AgZnPdF6 (silver zinc palladium fluoride) in C2/c by r²SCAN → single-axis rms displacement u_rms (Ag, 298 K) 0.121 Å, single-axis rms displacement u_rms (Zn, 298 K) 0.120 Å, single-axis rms displacement u_rms (Pd, 298 K) 0.108 Å, single-axis rms displacement u_rms (F, 298 K) 0.144 Å